Simulation summary

unpassivated θ-TaN(0001), Ta-terminated, ordered monolayer of the carboxylic acid C13H26O2 (R-COOH → RCOO* + ½ H2, R = dodecyl), 3.84 molecules per nm², 2 per cell / BEEF-vdW on rev-vdW-DF2 geometries (remark: not checked against measurements; the uncoated surface has a lower, rebuilt form; a carboxylate has bent over, and binds through its carbon too) / reaction energy per molecule (from the uncoated surface and the gas, negative if favourable): -3.43 eV
bare rutile SnO2(110), ordered monolayer of the phosphonic acid C2H7O3P (R-PO(OH)2 → RPO3H* + H*, R = ethyl, H* on a surface anion), 2.33 molecules per nm², 1 per cell / r2SCAN+rVV10 on rev-vdW-DF2 geometries (remark: not checked against measurements; sensitive to the slab's thickness; protons moved, so the layer isn't quite the equation's product) / reaction energy per molecule (from the uncoated surface and the gas, negative if favourable): -4.42 eV
bare RuAl(110), ordered monolayer of the amine C4H11N (R-NH2 → RNH2*, R = butyl), 3.99 molecules per nm², 1 per cell / optB88-vdW on rev-vdW-DF2 geometries (remark: not checked against measurements; r2SCAN+rVV10's magnetism here may be an artefact) / reaction energy per molecule (from the uncoated surface and the gas, negative if favourable): -1.39 eV
clean wurtzite ZnO(10-10), ordered monolayer of the thiol C11H24S (R-SH → RS* + H*, R = undecyl, H* on a surface anion), 4.47 molecules per nm², 3 per cell / BEEF-vdW on rev-vdW-DF2 geometries (remark: not checked against measurements) / reaction energy per molecule (from the uncoated surface and the gas, negative if favourable): -2.20 eV
hydroxylated monoclinic ZrO2(-111), with 4.5 bridging OH per nm², ordered monolayer of the aminosilane C10H17NSi (O-H* + R-SiMe2(NMe2) → O-SiMe2R* + HNMe2, R = phenyl), 2.25 molecules per nm², 1 per cell / optB88-vdW on rev-vdW-DF2 geometries (remark: not checked against measurements) / reaction energy per molecule (from the uncoated surface and the gas, negative if favourable): -1.45 eV
bare tetragonal SrTiO3(001), TiO2-ended, ordered monolayer of the alcohol C10H5F17O (R-OH → RO* + H*, R = 1H,1H,2H,2H-perfluorodecyl, H* on a surface anion), 2.2 molecules per nm², 2 per cell / BEEF-vdW on rev-vdW-DF2 geometries (remark: not checked against measurements) / reaction energy per molecule (from the uncoated surface and the gas, negative if favourable): -1.98 eV
bare rutile TiO2(110), ordered monolayer of the thiol C10H5F17S (R-SH → RS* + H*, R = 1H,1H,2H,2H-perfluorodecyl, H* on a surface anion), 2.09 molecules per nm², 2 per cell / BEEF-vdW on rev-vdW-DF2 geometries (remark: not checked against measurements; sensitive to the slab's thickness) / reaction energy per molecule (from the uncoated surface and the gas, negative if favourable): -1.41 eV
(110) face of bare tantalum, ordered monolayer of the carboxylic acid C12H22O2 (R-COOH → RCOO* + ½ H2, R = undec-10-enyl), 4.35 molecules per nm², 1 per cell / optB88-vdW on rev-vdW-DF2 geometries (remark: not checked against measurements; a carboxylate has bent over, and binds through its carbon too) / reaction energy per molecule (from the uncoated surface and the gas, negative if favourable): -4.48 eV
clean β-Ga2O3 (010) surface, ordered monolayer of C6H6O (R-OH → RO* + H*, R = phenyl, H* on a surface anion), 4.37 molecules per nm², 3 per cell / rev-vdW-DF2 (remark: not checked against measurements; the uncoated surface has a lower, rebuilt form) / reaction energy per molecule (from the uncoated surface and the gas, negative if favourable): -2.06 eV / reaction energy per area (from the uncoated surface and the gas, negative if favourable): -9.0 eV/nm²
(0001) face of bare ruthenium, ordered monolayer of the thiol C6H5F9S (R-SH → RS* + ½ H2, R = 1H,1H,2H,2H-perfluorohexyl), 2.27 molecules per nm², 1 per cell / rev-vdW-DF2 (remark: not checked against measurements) / reaction energy per molecule (from the uncoated surface and the gas, negative if favourable): -2.59 eV / reaction energy per area (from the uncoated surface and the gas, negative if favourable): -5.9 eV/nm² / work function of the uncoated surface: 5.38 eV
(0001) face of bare rhenium, ordered monolayer of the amine C6H7N (R-NH2 → RNH2*, R = phenyl), 5.08 molecules per nm², 2 per cell / rev-vdW-DF2 (remark: not checked against measurements; not every molecule is bonded to the surface) / reaction energy per molecule (from the uncoated surface and the gas, negative if favourable): -0.95 eV / reaction energy per area (from the uncoated surface and the gas, negative if favourable): -4.8 eV/nm²
clean hexagonal La2O3(0001), ordered monolayer of the sulfonic acid C10H5F17O3S (R-SO3H → RSO3* + H*, R = 1H,1H,2H,2H-perfluorodecyl, H* on a surface anion), 3.74 molecules per nm², 2 per cell / r2SCAN+rVV10 on rev-vdW-DF2 geometries (remark: not checked against measurements; includes a rearrangement of the surface) / reaction energy per molecule (from the uncoated surface and the gas, negative if favourable): -3.72 eV
bare Ag(111), ordered monolayer of the amine C8H19N (R-NH2 → RNH2*, R = octyl), 3.97 molecules per nm², 2 per cell / r2SCAN+rVV10 on rev-vdW-DF2 geometries (remark: not checked against measurements; not every molecule is bonded to the surface) / reaction energy per molecule (from the uncoated surface and the gas, negative if favourable): -1.15 eV
(111) face of bare nickel, ordered monolayer of the phosphonic acid C8H19O3P (R-PO(OH)2 → RPO3* + H2, R = octyl), 3.21 molecules per nm², 1 per cell / optB88-vdW on rev-vdW-DF2 geometries (remark: not checked against measurements) / reaction energy per molecule (from the uncoated surface and the gas, negative if favourable): -1.73 eV
unfunctionalized NiAl(110), ordered monolayer of the phosphonic acid C12H27O3P (R-PO(OH)2 → RPO3H* + ½ H2, R = dodecyl), 4.33 molecules per nm², 1 per cell / optB88-vdW on rev-vdW-DF2 geometries (remark: not checked against measurements) / reaction energy per molecule (from the uncoated surface and the gas, negative if favourable): -3.86 eV
(110) face of bare niobium, ordered monolayer of the carboxylic acid C5H10O2 (R-COOH → RCOO* + ½ H2, R = butyl), 3.72 molecules per nm², 2 per cell / optB88-vdW on rev-vdW-DF2 geometries (remark: not checked against measurements; a carboxylate has bent over, and binds through its carbon too) / reaction energy per molecule (from the uncoated surface and the gas, negative if favourable): -3.64 eV
(111) face of bare gold, ordered monolayer of the phosphonic acid C6H2F5O3P (R-PO(OH)2 → RPO3H* + ½ H2, R = pentafluorophenyl), 2.75 molecules per nm², 1 per cell / BEEF-vdW on rev-vdW-DF2 geometries (remark: not checked against measurements; without the herringbone reconstruction) / reaction energy per molecule (from the uncoated surface and the gas, negative if favourable): -0.23 eV / work function of the uncoated surface: 5.37 eV
bare TiC(100), ordered monolayer of the carboxylic acid C13H26O2 (R-COOH → RCOO* + ½ H2, R = dodecyl), 3.57 molecules per nm², 1 per cell / optB88-vdW on rev-vdW-DF2 geometries (remark: not checked against measurements) / reaction energy per molecule (from the uncoated surface and the gas, negative if favourable): -2.53 eV
(111) face of bare aluminum, ordered monolayer of the alcohol C4H10O (R-OH → RO* + ½ H2, R = butyl), 4.84 molecules per nm², 1 per cell / r2SCAN+rVV10 on rev-vdW-DF2 geometries (remark: not checked against measurements; a thicker slab binds a little more weakly) / reaction energy per molecule (from the uncoated surface and the gas, negative if favourable): -1.21 eV
(111) face of bare rhodium, ordered monolayer of the phosphonic acid C11H25O3P (R-PO(OH)2 → RPO3H* + ½ H2, R = undecyl), 4.6 molecules per nm², 2 per cell / optB88-vdW on rev-vdW-DF2 geometries (remark: not checked against measurements) / reaction energy per molecule (from the uncoated surface and the gas, negative if favourable): -2.83 eV
unfunctionalized AlN(10-10), ordered monolayer of the thiol C7H8S (R-SH → RS* + H*, R = benzyl, H* on a surface anion), 3.24 molecules per nm², 1 per cell / r2SCAN+rVV10 on rev-vdW-DF2 geometries (remark: not checked against measurements) / reaction energy per molecule (from the uncoated surface and the gas, negative if favourable): -3.58 eV
(111) face of bare iridium, ordered monolayer of the phosphonic acid C8H19O3P (R-PO(OH)2 → RPO3* + H2, R = octyl), 5.24 molecules per nm², 1 per cell / BEEF-vdW on rev-vdW-DF2 geometries (remark: not checked against measurements; a thicker slab probably binds a little more strongly) / reaction energy per molecule (from the uncoated surface and the gas, negative if favourable): -0.70 eV
H–Si(110) (one H on each surface Si), ordered monolayer of the alkyne C6H10 (Si-H* + R-C≡CH → Si-CH=CHR*, R = butyl), 3.19 molecules per nm², 2 per cell / rev-vdW-DF2 (remark: not checked against measurements) / reaction energy per molecule (from the uncoated surface and the gas, negative if favourable): -2.31 eV / reaction energy per area (from the uncoated surface and the gas, negative if favourable): -7.4 eV/nm²
pristine α-Al2O3(1-102), ordered monolayer of the carboxylic acid C9H18O2 (R-COOH → RCOO* + H*, R = octyl, H* on a surface anion), 2.74 molecules per nm², 2 per cell / r2SCAN+rVV10 on rev-vdW-DF2 geometries (remark: not checked against measurements) / reaction energy per molecule (from the uncoated surface and the gas, negative if favourable): -3.69 eV